GeSe4Th5 (space group I4/m, No. 87) | DFT (r2SCAN) | net magnetic moment μ 0.0 μ_B/atom
Bi2S2Se (space group R-3m, No. 166) | r2SCAN+D4 | exfoliation energy 15.0 meV/Å² | exfoliation energy per unit area without the van der Waals term 3.6 meV/Å²
indium vanadium oxide (In2V2O7) (space group C2/m, No. 12), (010) surface | r2SCAN+U | E_ad of H2O on a metal(loid) cation -0.63 eV | E_ad of NH3 on a metal(loid) cation -0.60 eV | adsorption energy difference (H2O minus NH3) at a metal or metalloid cation site -0.03 eV
hafnium zirconium carbide (HfZr4C5) (space group R-3m, No. 166), (10-110) surface | the study of adsorption in HSE06 (starting from r2SCAN's structures) | E_ads(H) from HSE06 -0.76 eV | E_ads of OH (HSE06) 0.082 eV | HSE06 adsorption energy of H relative to that of OH -0.84 eV
strontium tantalum niobium oxide (Sr2TaNb4O9) (space group P4/mmm, No. 123) | DFT (r2SCAN) | surface energy for the energetically favored orientation and termination 0.88 J/m² | WF of the most easily formed facet in its most stable termination 3.16 eV
scandium gallium sulfide (ScGa3S6) (space group R3, No. 146) | DFT (r2SCAN) | E_form -1.0 eV atom⁻¹
intermetallic Zr2Al (space group I4/mcm, No. 140) | DFT (r2SCAN) | volumetric mass density 5.51 g/cc | energy above the convex hull of competing phases 47 meV atom⁻¹ | cohesive energy 5.35 eV atom⁻¹ | total density of states (TDOS) at E_F 0.94 per eV per atom; vs experiment: Zr2Al (phase not stated): density = 5.654 g/cm³ (X-ray density)
β-CdP2 | DFT (PBEsol) | net magnetic moment μ 0.0 μ_B/atom
sodium actinium sulfide (NaAcS2) (space group I41/amd, No. 141) | r2SCAN+rVV10 | cell volume per atom 27 Å^3/atom
Ru2S3Se (space group P21, No. 4), Ga_Ru | the study of a defect (r2SCAN, against HSE06's band edges) | E_f(defect) at E_F = (E_V + E_C)/2 for the most favorable chemical potentials 0.81 eV | defect formation energy E_f (most stable site, E_F at mid-gap, growth conditions favoring the defect) 0.81 eV
indium selenide (In23Se28) (space group Cm, No. 8) | r2SCAN+rVV10 | E_form -0.6 eV atom⁻¹
Sc31CrAg32 (space group Im-3m) | DFT (PBEsol) | E_form -0.3 eV atom⁻¹
K2BaOsO6 (space group P21/c), no spin | DFT (r2SCAN) | E_form -1.8 eV atom⁻¹
As7F48N8O16Pt (space group P-1, No. 2) | r2SCAN+rVV10 | G 12 GPa | Young's modulus of elasticity 30 GPa
InS (space group Pnnm) | an optimally tuned hybrid (PBE-based) | SR exact-exchange weight from optimal tuning 24.1 % | Wannier function spread (tuning orbital) 2.66 Å²
C38-type AlGeMn, (110) surface | DFT (r2SCAN) | surface energy 1.3 J/m²